Calculated properties

| compound | symmetry | system | functional | remark | workfunction [eV] |
|---|---|---|---|---|---|
| La3RhPt2Sn3 | P-62m | (10-10) surface, 13.1 Å thick layer | HSE06 | - | 2.74 |
| CoPd2 | C2/m | (100) surface, 14.5 Å thick layer | r²SCAN | - | 4.61 |
| KNa2Sb | - | (110) film, about 8 Å thick, with Ag for the outermost Na | HISS+SOC | - | 3.62 |
| CaBe2Ge2-type CeNi2As2 | - | (100) surface, 6.3 Å thick layer | optPBE-vdW | - | 4.16 |
| CaFe2Si2 | I4/mmm | (101) surface, 10.8 Å thick layer | HSE12s | doubtful | 4.61 |
| dihafnium nitride | Pnnm | (001) surface, 4.8 Å thick layer | BEEF-vdW | - | 3.71 |
| MgMnP | P4/nmm | (100) surface, 3.7 Å film | r²SCAN | - | 4.00 |
| BiIn2SbTe6 | - | neutral In-on-Te antisite defect (InTe) (site 4 of 6) in a sheet, supercell of 20 atoms | PBEsol | doubtful | 4.69 |
| LaInO | P4/nmm | (100) surface, 10.1 Å thick layer | r²SCAN | - | 2.23 |
| YZr2Zn | P4mm | (110) surface, 9.3 Å thick layer | r2SCAN+SOC | - | 3.37 |
| TaIr | Pmma | (100) surface, 6.9 Å thick layer | r2SCAN+SOC | - | 4.74 |
| Co3PdNi3 | I4mm | (100) surface, 6.3 Å thick layer | r²SCAN | - | 4.54 |
| IrRh2In4 | R-3m | (10-11) surface, 7.7 Å thick layer | PBEsol | - | 4.15 |
| Zr4RhGe | I422 | (100) surface, 6.5 Å thick layer | HSE06 | - | 3.12 |
| rubidium tetrachlorochromate(II) | I4/mmm | (100) surface, 12.4 Å thick layer | TM | - | 3.35 |
| Ni3AuSb8 | R-3 | (0001) surface, 10.9 Å film | HSE06 | - | 4.48 |
| EuCd2Sb2 | P-3m1 | (0001) surface, 14.9 Å film | PBEsol+SOC | - | 3.75 |
| ScPtSn | P63mc | (11-20) surface, 9.0 Å thick layer | rev-vdW-DF2 | - | 4.52 |
| PdCo2NiGe2 | P3m1 | (11-20) surface, 8.0 Å film | HISS | doubtful | 4.84 |
| BaZn2Al | R-3m | (11-20) surface, 6.6 Å thick layer | PBEsol | - | 3.38 |
| Ni6SnTeSe | I4mm | (100) surface, 3.7 Å thick layer | r²SCAN | - | 4.51 |
| Pt5Zn4Ga | P4/mmm | (101) surface, 8.4 Å film | MGGAC | doubtful: the cells may differ in a second way, such as a distortion that only some of them made, so their differences needn't come from the stated change | 4.88 |
| BaCo2Si2 | - | (101) thin film, ~11 Å thick, indexed on the ordered crystal's axes | PBEsol | - | 4.12 |
| tetragonal tungsten monoboride | - | (100) surface, 4.7 Å thick layer | HSEsol | - | 4.63 |
| Rh4Co | I4/m | (110) surface, 4.2 Å thick layer | r2SCAN+rVV10 | - | 4.61 |
| LaRhGa | P4/nmm | (100) surface, 10.7 Å thick layer | WC | - | 2.86 |
| SnSi3C | Imm2 | (010) surface, 7.5 Å film | PBEsol | - | 4.63 |
| Hf2ZrC2N | P-3m1 | (11-20) surface, 9.8 Å film | HSE06 | - | 3.18 |
| CrRh3 | P63/mmc | (0001) surface, 4.2 Å film | r²SCAN | doubtful | 4.95 |
| MoSn5 | I4/mcm | (100) surface, 10.7 Å thick layer | HSE06 | - | 4.46 |
| InBi2Se4 | R-3m | nanosheet, 2 monolayers | r2SCAN+D4+SOC | - | 4.74 |
| Cr2NiB2 | Immm | (010) surface, 10.8 Å thick layer | TM | - | 5.37 |